Simulation summary

Cu3Ni2 in #166, substitutional platinum on the nickel site, 25% Pt doping by r2SCAN (remark: doubtful) -> total spin moment m_s of the cell 1.165 μ_B, highest spin moment of any atom 0.459 μ_B
NiCuAl in P3m1, (11-20) surface, 4.0 Å film by EAM (force field) -> surface energy σ 1.59 J m⁻²